{"formula": "Hf", "sg": "No. 194", "case": "interstitial fluorine atom (F_i), p(HF) = p(H2) = 1 bar, assuming no compound formation", "xc": "r²SCAN", "remark": "not checked against measurements; beyond the dilute limit, so only a formal value", "log10 of the solubility in F atoms per host atom (100 °C)": 11.1, "log10 of the solubility in F atoms per host atom (400 °C)": 4.2, "log10 of the solubility in F atoms per host atom (800 °C)": 1.1}